r2SCAN meta-GGA predicts that a neutral Mn-on-Pt antisite (Mn_Pt) (4-fold site) in Y2MnPt3Al4 (space group P-4m2) (relative to the pure elements, supercell of 30 atoms) has a formation energy E_f of 2.43 eV. r2SCAN meta-GGA gives a P substitutional on N (P_N) (next to 1 In, 2 Sc and 3 Y) in Y3Sc3In2N8 (space group P2/m) (1-in-16 replacement) an a of 5.797 Å, a b lattice parameter of 3.375 Å, a c-axis lattice parameter of 11.12 Å, an average bond length at the dopant site (6 nearest neighbors) of 2.561 Å and a relative change in volume per atom of 3.901 %. vdW-DF2 predicts that an Al substitutional on Ga (Al_Ga) (next to 1 As and 3 Sb) in In5Ga2AsSb6 (space group Cm) (1-in-6 replacement) (remark: doubtful: it includes the strain energy of another functional's geometry) has an energy of substitution of -0.43 eV. rVV10 gives a two-dimensional crystal of PdSe6I2 (space group P-1) (1-layer slab) (remark: doubtful: it relaxed to a cell whose proportions differ from the given one's by over 8%) a directionally averaged hole effective mass (harmonic mean) of 1.089 m₀. BLYP predicts that a neutral Ti vacancy (V_Ti) in Ba3Ti2MnO9 (space group P-3m1) (relative to the pure elements, supercell of 30 atoms) (remark: doubtful: it includes the strain energy of another functional's geometry) has a formation energy E_f of 12.43 eV. DFT (PBEsol) predicts that Ca2RhAl3 (space group P63/mmc) has a C33 of 170.9 GPa, a C44 of 55.30 GPa, a VRH Poisson's ratio of 0.232, a longitudinal wave speed cL in a polycrystal of 6.163 km/s, a shear sound speed (polycrystalline) of 3.639 km/s and a θD from the mean sound velocity of 447.4 K. r2SCAN meta-GGA gives the (100) surface of RbKPtTe2 (space group Imm2) (8.0 Å film) a mean distance to the closest neighbouring atom of 2.947 Å, a film thickness t from the outermost nuclear positions of 6.706 Å and a minimum nearest-neighbour distance of 2.541 Å. HSE06 hybrid DFT gives a Hf substitutional on Al (Hf_Al) in WAlO4 (space group C2/m) (1-in-6 replacement) (remark: doubtful: the cell's symmetry or starting geometry may have kept it from a lower structure) a calculated largest eigenvalue gap in the neighborhood of the Fermi level of 0.708 eV, a calculated electronic gap between occupied and empty levels of 0.000 eV, a total magnetization of the cell of 3 Bohr magnetons and a largest atomic spin magnetic moment of 0.539 Bohr magnetons. HISS+SOC gives the (010) surface of Rb2SnZn2Te4 (space group C2/m) (6.7 Å film) a calculated electronic band gap of 1.74 eV. GFN1-xTB (tight binding) predicts that a N substitutional on C (N_C) in disilicon carbide (space group I4_1/amd) (1-in-10 replacement) has a N(E) within ~0.4 eV of EF of 0.134 states/eV per atom. HSE06 hybrid DFT predicts that rhombohedral perovskite LaCuO3 has a N(E) within ~0.4 eV of EF of 0.186 states/eV per atom. r2SCAN meta-GGA gives a neutral vanadium-on-Cr antisite in V6CrGe (space group Pm-3) (32-atom supercell) an average outward displacement of the defect's nearest neighbors of 0.021 Å and a largest displacement of a host atom of 0.021 Å.